Simulation summary

## Ru3Ge2 (space group Pnma, #62)
r2SCAN meta-GGA results
formation energy: -0.13 eV atom⁻¹

## ScHf3N5 (space group P21/m)
r2SCAN meta-GGA results
formation energy: -1.86 eV atom⁻¹

## TaBeB (space group P42mc)
r2SCAN meta-GGA results
shear strain at peak stress: 25 %
peak shear stress of the perfect crystal on (001) along the a axis: 45.5 GPa

## NaInSe2 (space group R-3m, #166)
r2SCAN+rVV10 results
bulk modulus B0: 46 GPa

## LaMnRhO4 (space group P-1, #2)
r2SCAN+U results
volume: 12.0 Å^3/atom

## HfAl4GeSb (space group Pm), no spin
r2SCAN meta-GGA results
theoretical density: 5.24 g/cm3
cohesive energy Ec: 3.97 eV atom⁻¹
total DOS at the Fermi energy: 0.372 per eV per atom

## Ti2RuCu2 (space group I4/mmm, #139)
DFT-LDA results
formation energy: -0.37 eV atom⁻¹

## AgNiPS4 (space group P-1)
r2SCAN+rVV10 results
formation energy: -0.31 eV atom⁻¹

## BP3N6 (space group P1, #1)
r2SCAN meta-GGA results
volume: 9.9 Å^3/atom

## Mo3Ni3P2S (space group P-62m, #189)
r2SCAN meta-GGA results
volume: 12.2 Å^3/atom

## CrN (chromium nitride) (space group P-6m2, #187), no spin
r2SCAN meta-GGA results
theoretical density: 6.92 g/cm3
cohesive energy Ec: 4.62 eV atom⁻¹
total DOS at the Fermi energy: 0.724 per eV per atom
observed: CrN (NaCl type, Fm-3m): density 6.1 g/cm³ (X-ray density, X-ray powder diffraction), cohesive energy 5.14 eV per atom

## BaScF (space group I4/mmm, #139)
r2SCAN meta-GGA results
remark: the magnetic order is undecided
magnetization M: 0.33 μB per atom

## CuAuO(SeO3) (space group P-1, #2)
r2SCAN+rVV10 results
formation energy: -0.58 eV atom⁻¹

## Co2Fe6VO8(PO4)3 (space group C2, #5)
r2SCAN+U results
volume: 11.4 Å^3/atom

## Ta2O4(CO3) (space group P21/c, #14)
r2SCAN meta-GGA results
theoretical density: 6.97 g/cm3
energy above the lowest-energy combination of other phases: -6 meV atom⁻¹
cohesive energy Ec: 6.92 eV atom⁻¹

## Cu2ZnSiSeS3 (space group Cm)
HSE06 hybrid DFT results
calculated direct gap Eg^dir: 2.28 eV

## SrH2 (space group P4/nmm)
r2SCAN meta-GGA results
calculated energy gap: 3.56 eV

## Mg3Pt5F24 (space group R-3)
r2SCAN meta-GGA results
calculated direct gap Eg^dir: 1.57 eV

## Y2Cr2O7 (space group I41/a)
r2SCAN+U results
maximum local magnetic moment: 1.76 μB
net magnetization: 0.38 T
energy of the lowest non-ferromagnetic order relative to the ferromagnetic state: 17 meV per magnetic atom

## Zr6Ta2NbC2N7 (space group P63mc, #186)
r2SCAN meta-GGA results
cohesive energy Ec: 7.42 eV atom⁻¹
total DOS at the Fermi energy: 0.223 per eV per atom

## Ti6CuGa (space group I4/mmm, #139)
r2SCAN meta-GGA results
formation energy: -0.20 eV atom⁻¹

## Al2B5 (space group Pmmm), no spin
r2SCAN meta-GGA results
volume: 8.8 Å^3/atom

## ZnBe3Se4 (space group P-43m, #215)
AFQMC on cohesion (with the RPA's size correction) results
auxiliary-field QMC cohesive energy E_coh: 3.74 eV atom⁻¹
correlation fraction of the cohesive energy (E_coh^corr/E_coh): 31 %

## FeNiSbAs (space group P21/m, #11)
r2SCAN meta-GGA results
bulk modulus B0: 96 GPa

## Ca2ZrS4 (space group Cmmm, #65)
r2SCAN+rVV10 results
formation energy: -2.18 eV atom⁻¹

## PdCu2Bi (space group C2/m, #12)
r2SCAN+rVV10 results
calculated energy gap: 0.00 eV

## Ni2Pd5Te (space group C2/m, #12)
r2SCAN meta-GGA results
formation energy: -0.11 eV atom⁻¹

## Hf7Si (space group Im-3m)
r2SCAN meta-GGA results
theoretical density: 12.66 g/cm3
energy above the lowest-energy combination of other phases: 345 meV atom⁻¹
cohesive energy Ec: 6.10 eV atom⁻¹
total DOS at the Fermi energy: 1.24 per eV per atom

## Li2Co2Rh2Ga5 (space group R-3m, #166)
r2SCAN meta-GGA results
volume: 13.0 Å^3/atom

## InGaGe2Te (101) (space group Imma, #74)
r2SCAN+rVV10 results
surface energy γ: 0.71 J/m^2

## Ba2V2Se5 (space group Cmcm)
r2SCAN meta-GGA results
remark: the magnetic order is undecided
magnetization M: 0.44 μB per atom

## Sr7LaTi2V6O24 (space group P4mm, #99)
r2SCAN meta-GGA results
volume: 11.6 Å^3/atom